DD-PBE0 on HSE06 geometries gives rhodium in an interstitial position in α-aluminium oxide (#167) (charge +2, spin 1/2, about Ci symmetry, nucleus: Rh with 6 O at 2.01 to 2.16 Å and 2 Al at 2.27 to 2.28 Å, part of the defect and with the most spin) a net spin on the atom (in its Voronoi cell) of 0.725 electrons. r2SCAN on HSE06 geometries predicts that nickel replacing titanium in anatase (titanium(IV) oxide) (charge +1, spin 1/2, about Cs symmetry, nucleus: Ti with 6 O at 1.81 to 2.17 Å, 2.17 Å from the atom with the most spin) (remark: a lower, rearranged state exists) has a net spin on the atom (in its Voronoi cell) of -0.016 electrons. PBEsol on HSE06 geometries predicts that vanadium (V, which isn't a vacancy) on Sn's site in rutile SnO2 (P42/mnm) (charge 0, spin 1/2, about D2h symmetry, nucleus: Sn with 6 O at 2.06 to 2.08 Å, 3.7 Å from the atom with the most spin, mean of 4 alike) has a net spin on the atom (in its Voronoi cell) of 0.001 electrons. DD-PBE0 on HSE06 geometries gives Al on Hf's site next to In on Hf's site in monoclinic HfO2 (P21/c) (charge -1, spin 1/2, about C1 symmetry, nucleus: Hf with 7 O at 2.03 to 2.29 Å, 2.13 Å from the atom with the most spin) (remark: this charge is never the stable one) a net spin on the atom (in its Voronoi cell) of -0.015 electrons. DD-PBE0 on HSE06 geometries gives the selenium–bismuth complex (Se_{Si}–Bi_{Si}) in Si (elemental silicon) (charge 0, spin 1/2, about C3v symmetry, nucleus: Si with 4 Si at 2.36 Å, 3.66 Å from the atom with the most spin, mean of 6 alike) (remark: probably depends on the cell's size) a net spin on the atom (in its Voronoi cell) of 0.013 electrons. DD-PBE0 on HSE06 geometries gives the yttrium–niobium complex (Y_{Zr}–Nb_{Zr}) in monoclinic zirconium oxide (#14) (charge -1, spin 1/2, about C1 symmetry, nucleus: Nb with 7 O at 2.01 to 2.28 Å, part of the defect and with the most spin) a net spin on the atom (in its Voronoi cell) of 0.749 electrons. DD-PBE0 on HSE06 geometries gives Si on Ga's site next to Si on Ga's site in zinc-blende GaP (F-43m) (charge +1, spin 1/2, about C2v symmetry, nucleus: Ga with 4 P at 2.34 to 2.37 Å, 3.86 Å from the atom with the most spin, mean of 2 alike) a net spin on the atom (in its Voronoi cell) of 0.043 electrons. DD-PBE0 on HSE06 geometries predicts that palladium replacing silicon in 4H-carborundum (4H polytype, charge -2, spin 1, on the hexagonal site of Si, about C3v symmetry, nucleus: Pd with 4 C at 2.09 to 2.14 Å, part of the defect and with the most spin) (remark: the ground state is unsure) has a net spin on the atom (in its Voronoi cell) of 0.732 electrons. DD-PBE0 on HSE06 geometries predicts that manganese replacing lanthanum in A-type lanthanum(III) oxide (charge +1, spin 3/2, about Cs symmetry, nucleus: La with 7 O at 2.37 to 2.70 Å, 3.91 Å from the atom with the most spin, mean of 2 alike) (remark: this charge is never the stable one) has a net spin on the atom (in its Voronoi cell) of 0.003 electrons. DD-PBE0 on HSE06 geometries predicts that Co on Ga's site in wurtzite GaN (P63mc) (charge +1, spin 5/2, about C3v symmetry, nucleus: Co with 4 N at 1.90 to 1.91 Å, part of the defect and with the most spin) has a net spin on the atom (in its Voronoi cell) of 3.101 electrons. HSE06 predicts that the hydrogen–aluminum complex (H_{i}–Al_{Hf}) in HfZrO4 (hafnium zirconate) (#7) (polar orthorhombic phase, Hf and Zr in alternate (001) planes, charge -1, spin 1/2, about C1 symmetry, nucleus: Zr with 7 O at 2.06 to 2.48 Å, with the most spin) (remark: this charge is never the stable one) has a net spin on the atom (in its Voronoi cell) of 0.508 electrons, a net s spin on the atom (in its PAW sphere) of 0.046 electrons, a net d spin on the atom (in its PAW sphere) of 0.373 electrons and a net f spin on the atom (in its PAW sphere) of 0.001 electrons. r2SCAN on HSE06 geometries predicts that the vacancy–beryllium complex (Vac_{C}–Be_{C}) in C (carbon) (#227) (charge -2, spin 1, about C3v symmetry, nucleus: C with 4 C at 1.52 to 1.56 Å, 1.52 Å from the atom with the most spin, mean of 3 alike) has a net spin on the atom (in its Voronoi cell) of -0.008 electrons. PBEsol on HSE06 geometries gives the silicon–carbon complex (Si_{N}–C_{N}) in beta-trisilicon tetranitride (#176) (charge -1, spin 1/2, on the N site with 3 Si at a mean 1.73 Å and the N site with 3 Si at a mean 1.73 Å, about C1 symmetry, nucleus: Si with 4 N at 1.69 to 1.74 Å, 3.05 Å from the atom with the most spin) (remark: this charge is never the stable one) a net spin on the atom (in its Voronoi cell) of 0.011 electrons. PBEsol on HSE06 geometries predicts that vanadium replacing hafnium in HfSiO4 (hafnium(IV) silicate) (#141) (charge -2, spin 3/2, about C2v symmetry, nucleus: Si with 4 O at 1.61 to 1.63 Å, 2.73 Å from the atom with the most spin) has a net spin on the atom (in its Voronoi cell) of 0.003 electrons. HSE06 gives Hg on Si's site in zinc-blende SiGe (F-43m) (an ordered alloy, charge +1, spin 3/2, about Td symmetry, nucleus: Si with 4 Ge at 2.40 Å, 6.8 Å from the atom with the most spin, mean of 12 alike, the lower in isotropic coupling's size of 2 such) (remark: the ground state is unsure; probably depends on the cell's size; sensitive to the k-mesh) a net spin on the atom (in its Voronoi cell) of 0.002 electrons and a net p spin on the atom (in its PAW sphere) of 0.001 electrons. HSE06 predicts that As on In's site in zinc-blende InP (F-43m) (charge +1, spin 1/2, about Td symmetry, nucleus: In with 4 P at 2.55 to 2.56 Å, 6.47 Å from the atom with the most spin, mean of 12 alike) has a net spin on the atom (in its Voronoi cell) of 0.000 electrons. r2SCAN on HSE06 geometries gives P on Si's site next to a vacancy of O in ZrSiO4 (I41/amd) (charge 0, spin 1/2, about Cs symmetry, nucleus: Zr with 7 O at 2.12 to 2.28 Å, 3.67 Å from the atom with the most spin) a net spin on the atom (in its Voronoi cell) of 0.169 electrons. HSE06 gives the vacancy–scandium complex (Vac_{Al}–Sc_{Al}) in AlN (aluminium nitride) (charge -2, spin 1/2, about C1 symmetry, nucleus: Sc with 5 N at 1.93 to 2.72 Å, part of the defect, 4.36 Å from the atom with the most spin) a net spin on the atom (in its Voronoi cell) of 0.001 electrons. DD-PBE0 on HSE06 geometries predicts that molybdenum replacing indium in bixbyite indium sesquioxide (#206) (charge +1, spin 1, on the In site with 6 O at a mean 2.19 Å, about C2 symmetry, nucleus: Mo with 6 O at 2.01 to 2.16 Å, part of the defect and with the most spin) has a net spin on the atom (in its Voronoi cell) of 1.617 electrons. PBEsol on HSE06 geometries gives a copper substitutional in Ge (germanium) (at the measured lattice, charge -2, spin 1/2, about Cs symmetry, nucleus: Ge with 1 Cu at 2.30 Å and 3 Ge at 2.43 to 2.47 Å, 3.73 Å from the atom with the most spin, mean of 2 alike) (remark: probably depends on the cell's size; sensitive to the k-mesh) a net spin on the atom (in its Voronoi cell) of 0.034 electrons. r2SCAN on HSE06 geometries gives Ti on Mg's site next to a vacancy of O in MgO (Fm-3m) (charge +1, spin 1/2, about C2v symmetry, nucleus: Ti with 5 O at 2.01 to 2.13 Å, part of the defect and with the most spin) a net spin on the atom (in its Voronoi cell) of 0.905 electrons. DD-PBE0 on HSE06 geometries predicts that the boron–aluminum complex (B_{Si}–Al_{Si}) in sinoite (disilicon dinitride oxide) (charge -1, spin 1/2, about C1 symmetry, nucleus: Si with 1 O at 1.61 Å and 3 N at 1.74 Å, 4.0 Å from the atom with the most spin) has a net spin on the atom (in its Voronoi cell) of 0.002 electrons. HSE06 predicts that Li on Ga's site next to Ti on Ga's site in β-Ga2O3 (C2/m) (charge 0, spin 1/2, on the Ga site with 4 O at a mean 1.84 Å and the Ga site with 6 O at a mean 2.00 Å, about C1 symmetry, nucleus: Ga with 4 O at 1.83 to 1.86 Å, 3.31 Å from the atom with the most spin) has a net spin on the atom (in its Voronoi cell) of -0.002 electrons, a net s spin on the atom (in its PAW sphere) of -0.001 electrons, a net p spin on the atom (in its PAW sphere) of -0.002 electrons and a net d spin on the atom (in its PAW sphere) of 0.001 electrons.